{"compound": "CdPb₅S₆", "space_group": "C2/m, No. 12", "method": "GGA-PBEsol", "heat of formation [eV/atom]": -0.55}